Calculated properties

Ir(111)/Na2O(111) (antifluorite structure)
functional: r²SCAN+rVV10
vertical distance across the interface: 2.92 Å

Re(0001)/WSi2(101) (molybdenum disilicide structure)
functional: r²SCAN+rVV10
vertical distance across the interface: 1.89 Å

Cmcm YSi(010) deposited on P-3m1 TiS2(0001)
functional: r²SCAN+rVV10 with HSE06 band edges
remark: this method failed a lab check: a barrier's change between two metals on one substrate
n-type Schottky barrier height: 0.25 eV
p-type Schottky barrier height: 0.37 eV

InP/In0.4375Al0.125Ga0.4375As0.9375P0.0625 on InP(001)
functional: HSE06 + spin-orbit coupling
ΔE_c (second layer relative to the first layer): -0.114 eV
ΔE_v (first layer relative to the second layer): -0.395 eV
calculated energy gap of the first layer: 1.384 eV
calculated energy gap of the second layer: 0.876 eV